First-principles data

## intermetallic CuAl3 [P4/mmm]
DFT (r2SCAN) results
density of states within about 0.2 eV of the Fermi level: 0.282 states/eV per atom